DFT results

Fe5Pt2Pd2Ni (P4mm), (110) surface, 3.7 Å film
functional: DFT-PBEsol
density of states within about 0.2 eV of the Fermi level: 1.045 states/eV per atom
spin polarisation near the Fermi level: -64.18 %
largest spin moment on one atom: 3.107 μB